Calculated properties

compound, system, theory, remark, solution energy (taking up rock-salt MgO and giving off rutile TiO2) [eV per Mg]
free-standing slab model of the anatase (I41/amd) TiO2 (101) surface containing 6 cation layers, "2×1 cell, bare, 1 Mg and 1 V_O per 39 Å² cell with Mg substituted for Ti, dopants in the middle layers", one-shot HSE06 on r2SCAN+rVV10 orbitals and geometries, not checked against measurements, 1.316